DFT results

compound & method & remark & per-path rate constant for hopping in the lowest-barrier direction at 25 °C [s⁻¹] & per-path rate constant for hopping in the lowest-barrier direction at 100 °C [s⁻¹] & per-path rate constant for hopping in the lowest-barrier direction at 250 °C [s⁻¹] & per-path rate constant for hopping in the lowest-barrier direction at 400 °C [s⁻¹] \\
\hline
lone Ru adatom on two epitaxial Ta monolayers strained to the in-plane lattice of the underlying W(110) & transition-state theory on r2SCAN+rVV10 & not checked against measurements; the added element's arrangement is assumed & 53 & 6900 & 1.8e+06 & 3.8e+07 \\
W monomer on monolayer WSe$_2$ & transition-state theory on r2SCAN+rVV10 & this method missed its lab check on barriers; the adatom is metastable, as it's lower once it enters or rearranges the surface & 4.8e+08 & 3e+09 & 2.5e+10 & 7.9e+10 \\
lone Ir adatom on an Mg-doped Ir(111) surface (1/4 of top-layer sites substituted) & transition-state theory on RPBE with r2SCAN+rVV10's prefactor & not checked against measurements; the added element's arrangement is assumed & 6.7e-10 & 1.4e-05 & 1.2 & 670 \\
single Ru atom adsorbed on Co(0001) & transition-state theory on r2SCAN+rVV10 with RPBE's prefactor & this method missed its lab check on barriers; only a scale, as the barrier is under 3 kT & 1.5e+11 & 2.5e+11 & 4.5e+11 & 6.3e+11 \\